When In3GaSbP3 (R3m) is calculated with DFT-PBE, the polycrystalline longitudinal sound velocity is 4.393 km s⁻¹, the transverse sound velocity vt of the polycrystalline aggregate is 2.457 km s⁻¹ and the elastic Debye temperature θD is 270.6 K.